DFT results

We ran r2SCAN + spin-orbit coupling on electrons in Sr3ZnSb2O9 (P-3m1) and found that its Seebeck coefficient S at T = 600 K and doping concentration 1e+18 cm⁻³ is -402 uV/K, its Seebeck coefficient S at T = 600 K and doping concentration 1e+19 cm⁻³ is -212 uV/K and its Seebeck coefficient S at T = 600 K and doping concentration 1e+20 cm⁻³ is -70 uV/K. When electron carriers in Ga2MoO6 (No. 136) is calculated with HSE06 + spin-orbit coupling, the Seebeck coefficient S at T = 600 K and doping concentration 1e+18 cm⁻³ is -561 uV/K, the Seebeck coefficient S at T = 600 K and doping concentration 1e+19 cm⁻³ is -364 uV/K, the Seebeck coefficient S at T = 600 K and doping concentration 1e+20 cm⁻³ is -179 uV/K and the Seebeck coefficient S at T = 600 K and doping concentration 1e+21 cm⁻³ is -59 uV/K.